| formula | space group | functional | result |
|---|---|---|---|
| UMo5O16 | No. 3 | r2SCAN+U | mh at 6° to [100] 3.0 m_e; mh at 6° to the (001) plane normal 14 m_e |
| Na4PaO5 | No. 87 | DFT (r2SCAN) | total spin mag. moment incl. SO coupling 0.95 μB per formula unit |